Calculated properties

| Compound | Symmetry | Functional | E_f [eV atom⁻¹] |
|---|---|---|---|
| Ga10ON8 | P3m1, no. 156 | r²SCAN | -0.60 |